HfO2, orthorhombic, space group Pbcn (No. 60), clamped to the polar phase's (001) plane at -2% biaxial strain, in its own lowest orientation; RPA@r2SCAN on r2SCAN+rVV10 geometries (remark: not checked against measurements); energy difference from the polar Pca2_1 film, E − E_film(Pca2_1) 28.5 meV per formula unit
antipolar Pbca-Hf0.5Zr0.5O2 with 6.25% of the host cations replaced by germanium, clamped to the polar phase's (111) plane at +1% biaxial strain, in its own lowest orientation, one quasi-random Hf15Zr15Ge2O64 cell; HSE06 on r2SCAN+rVV10 geometries (remark: not checked against measurements); energy difference from the polar Pca2_1 film, E − E_film(Pca2_1) 38.1 meV per formula unit
polar orthorhombic (Pca21) Hf0.5Zr0.5O2 with Gd on 6.25% of the cation sites and compensating vacancies on 1.56% of the O sites, clamped to the polar phase's (111) plane at +2% biaxial strain, in its own lowest orientation, one quasi-random Hf15Zr15Gd2O63 cell; DFT-PBEsol (remark: not checked against measurements); energy difference from the polar Pca2_1 film, E − E_film(Pca2_1) 0.0 meV per formula unit
Pca2₁ HfO2 with 3.12% Sr on cation sites, compensated by vacancies on 1.56% of O sites, clamped to the polar phase's (001) plane at -3% biaxial strain, in its own lowest orientation, one quasi-random Hf31SrO63 cell; HSE06 on r2SCAN+rVV10 geometries (remark: not checked against measurements); energy difference from the polar Pca2_1 film, E − E_film(Pca2_1) -72.3 meV per formula unit
Mg-doped antipolar orthorhombic Pbca HfO2 with 3.12% Mg on the cation sites and 1.56% charge-compensating O vacancies on the O sites, clamped to the polar phase's (001) plane at 0% biaxial strain, in its own lowest orientation, one quasi-random Hf31MgO63 cell; DFT (LDA) (remark: not checked against measurements); energy difference from the polar Pca2_1 film, E − E_film(Pca2_1) -14.0 meV per formula unit
tetragonal (P42/nmc) Hf0.5Zr0.5O2 with Ti on 6.25% of the cation sites, clamped to the polar phase's (001) plane at -2% biaxial strain, in its own lowest orientation, one quasi-random Hf15Zr15Ti2O64 cell; r2SCAN+rVV10 (remark: this method missed its lab check); energy difference from the polar Pca2_1 film, E − E_film(Pca2_1) 43.3 meV per formula unit
tetragonal (P42/nmc) Hf0.5Zr0.5O2 with Mg on 3.12% of the cation sites and compensating vacancies on 1.56% of the O sites, clamped to the polar phase's (111) plane at +3% biaxial strain, in its own lowest orientation, one quasi-random Zr16Hf15MgO63 cell; DFT (r2SCAN) (remark: the same calculation in r2SCAN+rVV10 missed its lab check; the tetragonal cell is distorted, and is tetragonal only on average); energy difference from the polar Pca2_1 film, E − E_film(Pca2_1) -4.0 meV per formula unit
monoclinic P21/c ZrO2 doped with 6.25% Ge on the cation sites, clamped to the polar phase's (001) plane at +1% biaxial strain, in its own lowest orientation, one quasi-random Zr30Ge2O64 cell; r2SCAN+rVV10 (remark: not checked against measurements); energy difference from the polar Pca2_1 film, E − E_film(Pca2_1) -31.2 meV per formula unit
t-phase Hf0.5Zr0.5O2 (P42/nmc) with 3.12% Ca (cation-site basis) and 1.56% compensating O vacancies (O-site basis), clamped to the polar phase's (001) plane at -1% biaxial strain, in its own lowest orientation, one quasi-random Zr16Hf15CaO63 cell; DFT (LDA) (remark: the same calculation in r2SCAN+rVV10 missed its lab check); energy difference from the polar Pca2_1 film, E − E_film(Pca2_1) 21.3 meV per formula unit
Pca2₁ ZrO2 with 6.25% Y on cation sites, compensated by vacancies on 1.56% of O sites, clamped to the polar phase's (111) plane at -2% biaxial strain, in its own lowest orientation, one quasi-random Zr30Y2O63 cell; HSE06 on r2SCAN+rVV10 geometries (remark: not checked against measurements); energy difference from the polar Pca2_1 film, E − E_film(Pca2_1) -0.5 meV per formula unit
polar orthorhombic Hf0.5Zr0.5O2 (space group 29) with a cation-site Si fraction of 6.25%, clamped to the polar phase's (111) plane at -2% biaxial strain, in its own lowest orientation, one quasi-random Hf15Zr15Si2O64 cell; DFT (LDA) (remark: not checked against measurements); energy difference from the polar Pca2_1 film, E − E_film(Pca2_1) 0.0 meV per formula unit
Pca2₁ HfO2 with 3.12% Ca on cation sites, compensated by vacancies on 1.56% of O sites, clamped to the polar phase's (111) plane at -1% biaxial strain, in its own lowest orientation, one quasi-random Hf31CaO63 cell; DFT (LDA) (remark: not checked against measurements); energy difference from the polar Pca2_1 film, E − E_film(Pca2_1) 0.0 meV per formula unit
tetragonal (P42/nmc) ZrO2 co-doped with 6.25 at.% Y and 6.25 at.% Nb (cation basis), clamped to the polar phase's (001) plane at -2% biaxial strain, in its own lowest orientation, one quasi-random Zr28Y2Nb2O64 cell; DFT (r2SCAN) (remark: the same calculation in r2SCAN+rVV10 missed its lab check); energy difference from the polar Pca2_1 film, E − E_film(Pca2_1) 2.9 meV per formula unit
Y-doped antipolar orthorhombic Pbca Hf0.5Zr0.5O2 with 6.25% Y on the cation sites and 1.56% charge-compensating O vacancies on the O sites, clamped to the polar phase's (111) plane at +2% biaxial strain, in its own lowest orientation, one quasi-random Hf15Zr15Y2O63 cell; r2SCAN+rVV10 (remark: not checked against measurements); energy difference from the polar Pca2_1 film, E − E_film(Pca2_1) -8.9 meV per formula unit
monoclinic (P21/c) ZrO2 with Ti on 6.25% of the cation sites, clamped to the polar phase's (001) plane at -3% biaxial strain, in its own lowest orientation, one quasi-random Zr30Ti2O64 cell; DFT (r2SCAN) (remark: not checked against measurements); energy difference from the polar Pca2_1 film, E − E_film(Pca2_1) -47.9 meV per formula unit
t-phase Hf0.5Zr0.5O2 (P42/nmc) with 6.25% Al (cation-site basis) and 1.56% compensating O vacancies (O-site basis), clamped to the polar phase's (111) plane at +1% biaxial strain, in its own lowest orientation, one quasi-random Hf15Zr15Al2O63 cell; DFT (LDA) (remark: the same calculation in r2SCAN+rVV10 missed its lab check; the tetragonal cell is distorted, and is tetragonal only on average); energy difference from the polar Pca2_1 film, E − E_film(Pca2_1) 10.8 meV per formula unit
polar Pca2₁ orthorhombic Hf0.5Zr0.5O2, clamped to the polar phase's (111) plane at +2% biaxial strain, in its own lowest orientation, one quasi-random Hf16Zr16O64 cell; r2SCAN+rVV10 (remark: not checked against measurements); energy difference from the polar Pca2_1 film, E − E_film(Pca2_1) 0.0 meV per formula unit
Al-doped antipolar orthorhombic Pbca HfO2 with 6.25% Al on the cation sites and 1.56% charge-compensating O vacancies on the O sites, clamped to the polar phase's (111) plane at +1% biaxial strain, in its own lowest orientation, one quasi-random Hf30Al2O63 cell; DFT (LDA) (remark: not checked against measurements); energy difference from the polar Pca2_1 film, E − E_film(Pca2_1) 0.5 meV per formula unit
charge-compensated Ba-doped HfO2, space group Pbcn (No. 60), 3.12% cation-site doping, 1.56% of O sites vacant, clamped to the polar phase's (001) plane at -2% biaxial strain, in its own lowest orientation, one quasi-random Hf31BaO63 cell; DFT-PBEsol (remark: not checked against measurements); energy difference from the polar Pca2_1 film, E − E_film(Pca2_1) 37.3 meV per formula unit
antipolar orthorhombic (Pbca) Hf0.5Zr0.5O2 with Ce on 6.25% of the cation sites, clamped to the polar phase's (111) plane at -1% biaxial strain, in its own lowest orientation, one quasi-random Hf15Zr15Ce2O64 cell; DFT (LDA) (remark: not checked against measurements); energy difference from the polar Pca2_1 film, E − E_film(Pca2_1) -11.8 meV per formula unit
monoclinic (P21/c) ZrO2 with Ce on 6.25% of the cation sites, clamped to the polar phase's (001) plane at 0% biaxial strain, in its own lowest orientation, one quasi-random Zr30Ce2O64 cell; HSE06 on r2SCAN+rVV10 geometries (remark: not checked against measurements); energy difference from the polar Pca2_1 film, E − E_film(Pca2_1) -40.9 meV per formula unit
Gd-doped antipolar orthorhombic Pbca ZrO2 with 6.25% Gd on the cation sites and 1.56% charge-compensating O vacancies on the O sites, clamped to the polar phase's (001) plane at -1% biaxial strain, in its own lowest orientation, one quasi-random Zr30Gd2O63 cell; DFT (LDA) (remark: not checked against measurements); energy difference from the polar Pca2_1 film, E − E_film(Pca2_1) -9.8 meV per formula unit
Pca2₁ Hf0.5Zr0.5O2 with 6.25% Sc on cation sites, compensated by vacancies on 1.56% of O sites, clamped to the polar phase's (111) plane at +1% biaxial strain, in its own lowest orientation, one quasi-random Hf15Zr15Sc2O63 cell; DFT (LDA) (remark: not checked against measurements); energy difference from the polar Pca2_1 film, E − E_film(Pca2_1) 0.0 meV per formula unit